DFT results

compound & symmetry & functional & result \\
\hline
FeNiTe$_{2}$ & P$\bar{4}$m2, #115 & r2SCAN+rVV10 & Ni-3d N(E$_{F}$) per eV per Ni atom 1.17; Fe-3d N(E$_{F}$) per eV per Fe atom 0.94; Te-5s N(E$_{F}$) per eV per Te atom 0.006; Te-5p N(E$_{F}$) per eV per Te atom 0.50 \\
FeHf$_{2}$As$_{2}$ & P6$_{3}$/mmc, #194 & r2SCAN & Hf-5d N(E$_{F}$) per eV per Hf atom 0.58; Fe-3d N(E$_{F}$) per eV per Fe atom 0.86; As-4s N(E$_{F}$) per eV per As atom 0.013; As-4p N(E$_{F}$) per eV per As atom 0.12 \\
Bi$_{4}$Nb$_{5}$ & I4/m, #87 & r2SCAN & Nb-4d N(E$_{F}$) per eV per Nb atom 0.75; Bi-6s N(E$_{F}$) per eV per Bi atom 0.013; Bi-6p N(E$_{F}$) per eV per Bi atom 0.10 \\
PdMoNb$_{2}$ & P4/mmm, #123 & r2SCAN & Nb-4d N(E$_{F}$) per eV per Nb atom 1.15; Mo-4d N(E$_{F}$) per eV per Mo atom 0.36; Pd-4d N(E$_{F}$) per eV per Pd atom 0.46 \\
Au$_{2}$PdNi & P4/mmm, #123 & r2SCAN & Ni-3d N(E$_{F}$) per eV per Ni atom 1.33; Pd-4d N(E$_{F}$) per eV per Pd atom 0.63; Au-5d N(E$_{F}$) per eV per Au atom 0.19 \\
Sn$_{6}$Co$_{6}$Sc & P6/mmm, #191 & r2SCAN & Sc-3d N(E$_{F}$) per eV per Sc atom 1.20; Co-3d N(E$_{F}$) per eV per Co atom 0.79; Sn-5s N(E$_{F}$) per eV per Sn atom 0.033; Sn-5p N(E$_{F}$) per eV per Sn atom 0.17 \\
Sn$_{3}$InRh$_{4}$La$_{2}$ & P$\bar{4}$m2, #115 & r2SCAN & La-5d N(E$_{F}$) per eV per La atom 0.89; La-4f N(E$_{F}$) per eV per La atom 0.094; Rh-4d N(E$_{F}$) per eV per Rh atom 0.57; In-5s N(E$_{F}$) per eV per In atom 0.047; In-5p N(E$_{F}$) per eV per In atom 0.56; Sn-5s N(E$_{F}$) per eV per Sn atom 0.044 \\
RuNdGe & P4/nmm, #129 & r2SCAN & Nd-5d N(E$_{F}$) per eV per Nd atom 1.03; Ru-4d N(E$_{F}$) per eV per Ru atom 0.74; Ge-4s N(E$_{F}$) per eV per Ge atom 0.011; Ge-4p N(E$_{F}$) per eV per Ge atom 0.39 \\